First-principles data

Calculations on orthorhombic Sr₅Bi₂Te₂ (Cmcm) with r2SCAN+rVV10 yield a cell volume per atom of 40.3 A^3/atom.
With r2SCAN+rVV10, we obtain for tetragonal CaSnTe₂(210) (P4/mmm) a surface energy per unit area of 0.50 J/m².
Calculations on monoclinic Zr₂₅O₃₀SeS₁₉ (C2) with HSE06 yield a calculated E_g^SOC of 1.73 eV, a D_calc of 5.77 g/cm³ and an energy above the convex hull of competing phases of 115 meV atom⁻¹.
Calculations on rhombohedral Sr₆O₅Cl₂ (R3̄m) with r2SCAN+rVV10 yield a D_calc of 4.42 g/cm³, an energy above the convex hull of competing phases of 113 meV atom⁻¹ and an energy of cohesion of 5.11 eV/atom.